At the LDA (VWN) level, V₃Pd₆CuAg₂ (space group Cmmm) (remark: doubtful: it includes the strain energy of another functional's geometry) shows a mixing enthalpy with respect to P4/mmm VPd₂Ag and P4/mmm VPd₂Cu of 12.49 meV per atom.